Simulation summary

compound & symmetry & case & functional & remark & result \\
\hline
hexagonal cadmium telluride(10-10) surface & - & 12.1 Å thin film & PBE+D3 & doubtful: it includes the strain energy of another functional's geometry & surface energy 0.37 J/m2 \\
CaCuF4 & I4/mcm & neutral Ca(Cu), 24 atoms per supercell & PBE & - & cell spin magnetic moment 3 Bohr magnetons; maximum local spin moment 0.717 Bohr magnetons \\
c-boron nitride(110) surface & - & 5.1 Å thin film & revTPSS & - & ionization potential 6.56 eV \\
InGaAlP3(11-20) surface & P3m1 & 5.9 Å thin film & PBEsol & - & ionization potential 5.47 eV \\
MgZnAsCl & P3m1 & sheet, 1 layer & PBE+D3(BJ) & - & average nearest-neighbor distance ⟨d_NN⟩ 2.467 Å; vertical distance between the top and bottom atoms 3.644 Å; a 4.110 Å \\
CoAu3 & Pm-3m & - & LAK & not the ground state & magnetic moment 0.49 μB per atom \\
Mg3ZnO4 & R-3m & neutral Zn(Mg) (site 2 of 2), 32-atom supercell, referenced to the pure elements & AM05 & doubtful: it includes the strain energy of another functional's geometry & E_f 2.60 eV \\
GaScO3 & R32 & - & PBEsol & - & mass per unit volume 5.058 g/cm³; average nearest-neighbor distance ⟨d_NN⟩ 1.994 Å; a 5.154 Å; length of lattice vector c 13.93 Å; average bond length from Sc to its 6 closest atoms 2.111 Å \\
zirconium pentatelluride (ZrTe5) & Cmcm & - & PBE+D3(BJ) & - & atomic volume 31.8 Å^3/atom \\
Mo2Ga5 & P4/mbm & - & PBE & - & atomic volume 16.3 Å^3/atom \\
anti-NiAs-type rhodium monoboride & - & S(B), 1 out of 16 & r2SCAN+rVV10 & - & DOS near E_F (about ±0.4 eV) 0.205 states/eV per atom \\
Ga8P7Sb & Cm & - & PBE & - & atomic volume 21.9 Å^3/atom \\
CaCdF4(100) surface & Pmmn & 5.8 Å thin film & PBE0@PBE & - & ionization potential 8.91 eV \\
ecandrewsite (zinc metatitanate) & - & - & rigid-ion Morse (force field) & - & atomic volume 10.4 Å^3/atom \\
rock-salt NbC & Fm-3m & (001) surface, 9.0 Å film & PBE & - & average nearest-neighbor distance ⟨d_NN⟩ 2.142 Å; geometric slab thickness excluding atomic radii 6.789 Å; closest atom–atom distance 2.048 Å \\
Cd2HgSeTe2 & P3m1 & (11-20) surface, 6.8 Å film & HSE06 & - & electron affinity (EA) 3.96 eV \\
FeCoNi(100) surface & I4mm & 6.1 Å thin film & PBEsol & - & magnetic moment 1.72 μB per atom \\
Pb2SnSe2Te(100) surface & Imm2 & 8.7 Å thin film & PBEsol & - & surface energy 0.29 J/m2 \\
chalcopyrite copper gallium sulfide(110) surface & - & 11.3 Å thin film & PBEsol & - & ionization potential 5.41 eV \\
Na3AlP2 & Ibam & - & r²SCAN & - & calculated widest DOS gap near the Fermi level E_F 1.885 eV; calculated HOMO-LUMO energy gap ΔE_HL 1.885 eV \\
chromium thiophosphate (CrPS4) & C2/m & neutral V(Cr), 36-atom supercell, referenced to the pure elements & SevenNet-l3i5 (machine-learned potential) & doubtful: it includes the strain energy of another functional's geometry & E_f 3.28 eV \\
PtNiAl2(100) surface & P2_1 & 4.7 Å thin film & PBEsol & - & average nearest-neighbor distance ⟨d_NN⟩ 2.431 Å; geometric slab thickness excluding atomic radii 3.028 Å; closest atom–atom distance 2.421 Å \\
In2ClI & C2/m & - & PBEsol & doubtful & mean clamped-ion dielectric constant 9.119; mean long-wavelength refractive index 3.020 \\
In2BAs3 & P3m1 & (11-20) surface, 8.0 Å film & PBEsol & - & average nearest-neighbor distance ⟨d_NN⟩ 2.333 Å; geometric slab thickness excluding atomic radii 7.125 Å; closest atom–atom distance 2.033 Å \\